DFT results

When the reaction Ti-O + HCl → Ti-Cl + H-O of one molecule with one Ti-O bond in amorphous TiO<sub>2</sub> network (at one 2.08 Å bond picked for a low transition state and for a low product, with the attacked Ti bonded to 5 O, and the leaving O to 2 Ti at an angle of 143° to the bond, before the molecule comes) is calculated with r2SCAN+rVV10 (remark: a learned potential made the glass), the Bader effective charge of the Ti being attacked is 2.32 e and the net atomic charge of the leaving O from Bader analysis is -1.04 e.